Simulation summary

NiAl3 (#47), (001) biaxial strain, ε = -1.6% by r²SCAN -> lowest optical phonon at the zone centre (negative if imaginary) 147.2 cm⁻¹
C8H10N2O3 (#9), 4 GPa by PET-OMat-S+D3(BJ) (machine-learned potential) -> lowest optical phonon at the zone centre (negative if imaginary) 65.53 cm⁻¹